Computed values

formula, space group, system, method, remark, specific surface energy [J/m^2]
CoNbPb (110) surface, No. 216, 6.3 Å film, PBEsol, -, 2.06
In2PSb (11-20) surface, No. 156, 6.6 Å film, PBE, doubtful: it includes the strain energy of another functional's geometry, 0.35
bridgmanite (MgSiO3), Pnma, "(001) surface, 9.5 Å film", LDA, -, 1.76
PbSn2Se3, P-3m1, "(11-20) surface, 4.2 Å film", PET-MAD-S 1.6 (machine-learned potential), -, 0.18